Simulation summary

Compound; Symmetry; System; Theory; Remark; Result
tetragonal RhSn2; I4/mcm, No. 140; -2% isotropic strain within the (110) plane; DFT (r2SCAN); -; "density of states within about 0.2 eV of the Fermi level 0.355 states/eV per atom; energy relative to the unstrained cell 11.77 meV/atom; mean in-plane stress, positive in tension -4.900 GPa"
LaRuZn; P-62m; -; HLE17; -; density of states within about 0.2 eV of the Fermi level 0.659 states/eV per atom
GeBiS; C2/m; -; vdW-DF-cx; -; density of states within about 0.2 eV of the Fermi level 0.176 states/eV per atom
Nb3W2Mo3; Immm; +2% biaxial strain in the (001) plane; HLE17; -; density of states within about 0.2 eV of the Fermi level 0.540 states/eV per atom
cubic TiAuF6; Fm-3m, No. 225; fixed HfAuF6 cell; DFT (r2SCAN); -; density of states within about 0.2 eV of the Fermi level 0.740 states/eV per atom
orthorhombic RhPtCuAl3; Pmm2, No. 25; fixed NiPtCuAl3 cell; DFT-PBEsol; -; density of states within about 0.2 eV of the Fermi level 0.515 states/eV per atom
tetragonal Cu5SnGe; P4/mmm, No. 123; -; DFT-PBEsol; -; density of states within about 0.2 eV of the Fermi level 0.297 states/eV per atom
tetragonal TiPt2Al; P4/mmm, No. 123; -1% isotropic strain within the (001) plane; SCAN; -; "density of states within about 0.2 eV of the Fermi level 0.509 states/eV per atom; mean Fermi velocity 4.345 10⁵ m/s; energy relative to the unstrained cell 1.187 meV/atom; mean in-plane stress, positive in tension -1.882 GPa"
Cr2Co3Sn2; R3m; -; DFT-PBEsol; -; "density of states within about 0.2 eV of the Fermi level 1.054 states/eV per atom; spin polarisation near the Fermi level 91.35 %; largest spin moment on one atom 2.469 μB"
monoclinic RhCu5; C2/m, No. 12; -; AM05; -; density of states within about 0.2 eV of the Fermi level 0.505 states/eV per atom
tetragonal Sr2PdLi; P4/mmm, No. 123; -; SCAN; -; "density of states within about 0.2 eV of the Fermi level 0.671 states/eV per atom; mean Fermi velocity 4.813 10⁵ m/s"
La2P; I4/mmm; -; DFT (LDA); -; density of states within about 0.2 eV of the Fermi level 1.179 states/eV per atom
monoclinic Ta3SnC4; Pm, No. 6; -; DFT (LDA); -; density of states within about 0.2 eV of the Fermi level 0.480 states/eV per atom
HfZr2N; Immm; -1.5% biaxial strain in the (001) plane; DFT-PBEsol; -; "density of states within about 0.2 eV of the Fermi level 0.595 states/eV per atom; mean Fermi velocity 3.714 10⁵ m/s; energy relative to the unstrained cell 8.513 meV/atom; mean in-plane stress, positive in tension -5.192 GPa"
orthorhombic RuPt4NiGe4; Amm2, No. 38; -; DFT-PBEsol; -; "density of states within about 0.2 eV of the Fermi level 0.496 states/eV per atom; shear modulus (Hill average) 57.19 GPa; Young's modulus (Hill average) 155.8 GPa; Poisson's ratio (Hill average) 0.362; longitudinal speed of sound in a polycrystal 4.436 km/s; transverse speed of sound in a polycrystal 2.063 km/s"
hexagonal MnGa2Al6; P-62m, No. 189; [0001] axis strained uniaxially by +2%; r²SCAN+rVV10; doubtful; density of states within about 0.2 eV of the Fermi level 0.335 states/eV per atom
Ti2WAl2; C2/m; +2.4% biaxial strain in the (001) plane; optB88-vdW; -; density of states within about 0.2 eV of the Fermi level 0.809 states/eV per atom
IrCo7; Fm-3m; -; DFT (r2SCAN); -; "density of states within about 0.2 eV of the Fermi level 0.700 states/eV per atom; spin polarisation near the Fermi level -55.74 %; largest spin moment on one atom 1.968 μB"
TiVO4; I-4m2; -1.5% biaxial strain in the (001) plane; DFT (r2SCAN); -; "density of states within about 0.2 eV of the Fermi level 0.546 states/eV per atom; spin polarisation near the Fermi level 99.99 %; largest spin moment on one atom 1.050 μB; energy relative to the unstrained cell 4.839 meV/atom; mean in-plane stress, positive in tension -4.280 GPa"
orthorhombic MoN; Pnma, No. 62; -; MS1; -; "density of states within about 0.2 eV of the Fermi level 0.372 states/eV per atom; energy relative to the P63/mmc structure -15.96 meV/atom"
Zr2PdCu; P4/mmm; +2% uniaxial strain along [110], other dimensions held; BEEF-vdW; -; "density of states within about 0.2 eV of the Fermi level 1.175 states/eV per atom; mean Fermi velocity 3.126 10⁵ m/s; energy relative to the unstrained cell 3.711 meV/atom; uniaxial stress, positive in tension 3.330 GPa"
monoclinic NbWMoSe6; Cm, No. 8; -1% isotropic strain within the (010) plane; HSE12; -; density of states within about 0.2 eV of the Fermi level 0.287 states/eV per atom
cubic PdCu4Ag; F-43m, No. 216; fixed PdCu4In cell; DFT-PBEsol; -; density of states within about 0.2 eV of the Fermi level 0.414 states/eV per atom
tetragonal Mg5Zr4; I4/mmm, No. 139; -1% isotropic strain within the (110) plane; TASK; -; density of states within about 0.2 eV of the Fermi level 0.514 states/eV per atom
tetragonal VNi8; I4/mmm, No. 139; -; DFT-PBEsol; -; "density of states within about 0.2 eV of the Fermi level 1.241 states/eV per atom; spin polarisation near the Fermi level -30.11 %; largest spin moment on one atom 0.225 μB"
NbMo2Ni; R-3m; -; vdW-DF-cx; -; "density of states within about 0.2 eV of the Fermi level 0.977 states/eV per atom; mean Fermi velocity 4.037 10⁵ m/s"
Li3Ag2Cu; Amm2; -3% biaxial strain in the (001) plane; r²SCAN+rVV10; -; "density of states within about 0.2 eV of the Fermi level 0.305 states/eV per atom; mean in-plane stress, positive in tension -2.790 GPa"
tetragonal Pb4HgSTe4; I4mm, No. 107; -; r²SCAN+rVV10; -; density of states within about 0.2 eV of the Fermi level 0.317 states/eV per atom
hexagonal Zr3Rh2PdAl3; P-62m, No. 189; -; hybrid DFT (HSE06); -; density of states within about 0.2 eV of the Fermi level 0.346 states/eV per atom
rhombohedral CdSc4Ir2; R-3m, No. 166; -; DFT (r2SCAN); -; "density of states within about 0.2 eV of the Fermi level 0.639 states/eV per atom; shear modulus (Hill average) 33.61 GPa; Young's modulus (Hill average) 91.89 GPa; elastic constant C11 153.0 GPa; elastic constant C12 99.94 GPa; elastic constant C13 92.56 GPa"
tetragonal NbBAsO; P4/nmm, No. 129; -; vdW-DF-cx; -; density of states within about 0.2 eV of the Fermi level 0.492 states/eV per atom
tetragonal Hf2MnRh; P4/mmm, No. 123; -; DFT (r2SCAN); -; "density of states within about 0.2 eV of the Fermi level 0.255 states/eV per atom; shear modulus (Hill average) 85.80 GPa; Young's modulus (Hill average) 223.6 GPa; elastic constant C11 334.3 GPa; elastic constant C12 121.7 GPa; elastic constant C13 111.3 GPa"